Calculated properties

crystal & symmetry & case & experiment & method & remark & work function [eV] \\
\hline
La2Ni3Si2 & C2/m & (110) surface, 10.4 Å film & - & r²SCAN & - & 2.96 \\
TaIrCo & P63/mmc & (10-10) surface, 3.7 Å film & - & GGA-PBEsol & - & 4.09 \\
(110) Ta$_{4}$ZrC$_{5}$ surface & No. 139 & 9.0 Å slab & Ta0.8Zr0.2C (alloy): work function = 4.01 eV (polycrystal, 1800 K, effective work function for A = 120 A/cm2/K2, vacuum hot-pressed, thermionic emission) & GGA-PBEsol & - & 3.48 \\
ThCo2P2 & P4/nmm & (100) surface, 6.0 Å film & - & HSE & doubtful & 3.84 \\
(100) Bi$_{2}$HgSn$_{2}$ surface & No. 2 & 17.6 Å slab & - & r²SCAN & - & 4.12 \\
Cd$_{2}$Pr & - & (10$\bar{1}$0) thin film, around 9 Å in thickness & - & r²SCAN & - & 4.17 \\
(110) MgCa$_{5}$ surface & No. 123 & 8.4 Å slab & - & r²SCAN & - & 2.85 \\
Ti2NiAl3 & P63/mmc & (10-10) surface, 13.2 Å film & - & GGA-PBEsol & - & 4.07 \\
(10$\bar{1}$0) Al$_{3}$RhIr$_{2}$Zr$_{3}$ surface & No. 189 & 6.1 Å slab & - & HLE17 & - & 3.92 \\
MgScRhPd & F-43m & (110) surface, 6.7 Å film & - & r²SCAN & - & 4.02 \\
(001) oP10-CrB$_{4}$ surface & - & 8.5 Å slab & - & GGA-PBEsol & - & 4.80 \\
(110) Zn$_{2}$ScLa surface & No. 123 & 4.9 Å slab & - & GGA-PBEsol & - & 3.22 \\
HfTaV2S8 & P2/m & sheet, 1 layer & - & DFT-LDA & - & 5.83 \\
(101) W$_{3}$B$_{2}$ surface & No. 127 & 5.6 Å slab & - & HSE & - & 4.19 \\
(11$\bar{2}$0) Al$_{6}$NiRh$_{3}$ surface & No. 156 & 6.2 Å slab & - & HSE & - & 4.64 \\
(010) Al$_{2}$AgSrSi surface & No. 44 & 10.9 Å slab & - & HSE & - & 3.61 \\
(100) PtV$_{3}$N surface & No. 12 & 13.2 Å slab & - & HSE & - & 4.91 \\
Cu$_{2}$AuLa & - & (11$\bar{2}$0) thin film, approximately 9 Å thick, indexed in the ordered unit cell, with Zn on the outermost Au sites & - & GGA-PBEsol & - & 3.73 \\
(110) CoIrSc$_{2}$ surface & No. 225 & 11.1 Å slab & - & DFT-LDA & - & 4.29 \\
Hf5C4N & I4/m & (100) surface, 10.9 Å film & - & HSE03 & doubtful & 3.42 \\
Cr$_{2}$B & - & (010) thin film, around 7 angstroms thick, outermost chromium swapped out for molybdenum & - & GGA-PBEsol & - & 3.76 \\
(010) Sn$_{6}$AsTe$_{3}$S$_{2}$ surface & No. 12 & 6.4 Å slab & - & GGA-PBEsol & - & 4.39 \\
PtSnTaS$_{6}$ & - & neutral S vacancy defect (VS) (next to 1 Pt and 2 Sn) in a sheet, simulation box of 27 atoms & - & rev-vdW-DF2 & doubtful & 5.35 \\
Ti2TaCu6 & P6/mmm & (11-20) surface, 10.9 Å film & - & DFT-LDA & - & 4.82 \\